Computed values

With PET-OMAD-S (machine-learned potential), we obtain for ordered InAs0.75Sb0.25 in R3m, No. 160 ((0001) biaxial strain, ε = -1.5%) (remark: without LO-TO splitting) a top optical phonon of 215 cm-1.
With HSE06, we obtain for Heusler Co2MnGa (+4.5% [111] uniaxial strain, lateral dimensions fixed) (remark: doubtful) an energy relative to the unstrained cell of 18.16 meV/atom and a uniaxial stress, positive in tension of 8.648 GPa.
With r²SCAN+D3(BJ), we obtain for In3GaSe2S2 in R3m (-1.5% uniaxial strain along [11-20]) (remark: without LO-TO splitting) a top optical phonon of 296 cm-1.
Calculations on ordered Hf0.5Ti0.5Se2 in P2/m, No. 10 with LDA yield an energy of formation of -1.22 eV/atom.
With PET-OMAD-S (machine-learned potential), we obtain for AlB2N3 in Imm2, No. 44 a bulk modulus of 287 GPa.
Calculations on Pb8SSe6Te in Cmmm, No. 65 with r2SCAN yield a lowest optical phonon at the zone centre (negative if imaginary) of 21.01 cm⁻¹.
With DD-RSH-CAM, we obtain for K5AgO2S in P4/mmm a calculated smallest direct gap of 4.696 eV.
Calculations on InAlB2N4 in Pm with PET-MAD-S 1.6 (machine-learned potential) (remark: without LO-TO splitting) yield a top optical phonon of 1107 cm-1.